Calculated properties

At the r²SCAN+U level, Sr2SnVO6 (space group P21/c) shows an O 2p PDOS per atom integrated over occupied states of 5.1 and a VBM-referenced center of mass of the occupied O 2p partial DOS of -3.28 eV. According to DFT-r2SCAN, beta-RbNdMo2O8 has an O 2p PDOS per atom integrated over occupied states of 4.8 and a VBM-referenced center of mass of the occupied O 2p partial DOS of -1.86 eV. At the DFT-r2SCAN level, VCrPd (space group P4/nmm) shows a V 3d PDOS per atom integrated over occupied states of 3.8, a band center ε_3d − EF of occupied V states of -2.13 eV, a Cr 3d PDOS per atom integrated over occupied states of 5.1, a band center ε_3d − EF of occupied Cr states of -2.38 eV, a Pd 4d PDOS per atom integrated over occupied states of 9.2 and a band center ε_4d − EF of occupied Pd states of -3.61 eV. According to r²SCAN+U, CuMgP2O7 (space group P-1, #2) has a Cu 3d PDOS per atom integrated over occupied states of 9.2, a VBM-referenced center of mass of the occupied Cu 3d partial DOS of -3.03 eV, a P 3p PDOS per atom integrated over occupied states of 1.1, a VBM-referenced center of mass of the occupied P 3p partial DOS of -5.53 eV, an O 2p PDOS per atom integrated over occupied states of 5.1 and a VBM-referenced center of mass of the occupied O 2p partial DOS of -3.14 eV. According to r²SCAN+rVV10, KCuCm2Se4 (space group Cmcm, #63) has a K 3p PDOS per atom integrated over occupied states of 6.0, a VBM-referenced center of mass of the occupied K 3p partial DOS of -13.69 eV, a Cu 3d PDOS per atom integrated over occupied states of 9.7, a VBM-referenced center of mass of the occupied Cu 3d partial DOS of -1.77 eV, a per-atom curium 6d orbital population (occupied states) of 2.0 and a per-atom curium 5f orbital population (occupied states) of 7.2. At the DFT-r2SCAN level, Rb2LiAl3H12 (space group R-3m, #166) shows a Rb 4p PDOS per atom integrated over occupied states of 6.0, a VBM-referenced center of mass of the occupied Rb 4p partial DOS of -10.74 eV, an Al 3p PDOS per atom integrated over occupied states of 1.9, a VBM-referenced center of mass of the occupied Al 3p partial DOS of -3.42 eV, a H 1s PDOS per atom integrated over occupied states of 1.3 and a VBM-referenced center of mass of the occupied H 1s partial DOS of -2.81 eV. According to DFT-r2SCAN, BaLaNi10 (space group Pmmm, #47) has a Ba 5p PDOS per atom integrated over occupied states of 5.9, a band center ε_5p − EF of occupied Ba states of -12.79 eV, a La 5d PDOS per atom integrated over occupied states of 2.5, a band center ε_5d − EF of occupied La states of -2.93 eV, a La 4f PDOS per atom integrated over occupied states of 0.3 and a band center ε_4f − EF of occupied La states of -1.82 eV. At the DFT-r2SCAN level, Heusler Ni2ZrIn (space group Fm-3m) shows an In 5p PDOS per atom integrated over occupied states of 2.6 and a band center ε_5p − EF of occupied In states of -3.21 eV.